AlTaO4 (#65)
functional: PBEsol
lowest q = 0 optical phonon frequency ν_opt (minus sign if imaginary): 99.17 cm⁻¹

RbAgSnCl6 (P312)
functional: PET-OMat-S (machine-learned potential)
remark: without LO-TO splitting
highest phonon wavenumber at q = 0 (without LO–TO splitting): 274 cm⁻¹

Co5IrNi2Si4 (#121)
functional: PBEsol
bulk modulus B: 209 GPa

Au2Ga2Te3Se (#5), (001) plane strained biaxially by -3.6%, remaining dimensions unchanged
functional: r²SCAN+D3(BJ)
energy difference ΔE with respect to the unstrained lattice: 24.33 meV atom⁻¹
average in-plane stress (tensile positive): -3.518 GPa